nitrogen dangling bond with two Ga neighbours and one Al neighbour plus an added H atom, near the interface of Si₃N₄ grown on the polar faces of Al₀.₂₅Ga₀.₇₅N, 1.0 Å into the Al0.25Ga0.75N from interface 2, the N face, (000-1), of Al0.25Ga0.75N against Si3N4
functional: HSE
remark: one site in one model; shallow levels aren't counted; a lower structure may be missing; a form with H as a separate proton is probably lower
stable charge across the gap of Al0.25Ga0.75N: 0.00 e